DFT results

Compound; Theory; Remark; Result
reaction Mo(CH3C(CH2)(CH3)N)((CH3)3CN)* → Mo((CH3)3CN)* + CH3C(CH2)(CH3)N* on Si-terminated hexagonal MoSi2(10-11); rev-vdW-DF2; the saddle has no imaginary mode on a rigid slab; "Mo-N distance in the transition state (breaking bond) 3.40 Å; net Bader charge on the adsorbate in the transition state -2.68 e; zero-point correction to the forward barrier -0.04 eV"
HN(CH3)2 ligand loss from Mo(HN(CH3)2)(NH)* to give Mo(NH)* and HN(CH3)2* on the Mo/N-terminated β-Mo2N(001) surface; rev-vdW-DF2; -; "Mo-N distance in the transition state (breaking bond) 2.69 Å; magnitude of the transition state's imaginary frequency (rigid slab) 134 cm-1; net Bader charge on the adsorbate in the transition state -0.22 e; zero-point correction to the forward barrier -0.06 eV"
reaction Mo((CH3)3CN)(N(CH3)2)2* → Mo(N(CH3)2)2* + (CH3)3CN* on Mo(321); rev-vdW-DF2; -; "Mo-N distance in the transition state (breaking bond) 2.51 Å; magnitude of the transition state's imaginary frequency (rigid slab) 67 cm-1; net Bader charge on the adsorbate in the transition state -1.23 e; zero-point correction to the forward barrier -0.04 eV"
the reaction Mo((CH3)3CN)(N(CH3)2)2* → Mo((CH3)3CN)(N(CH3)2)* + N(CH3)2* on Si-terminated Mo3Si(110); rev-vdW-DF2; -; "Mo-N distance in the transition state (breaking bond) 3.37 Å; magnitude of the transition state's imaginary frequency (rigid slab) 143 cm-1; net Bader charge on the adsorbate in the transition state -1.70 e; zero-point correction to the forward barrier -0.08 eV"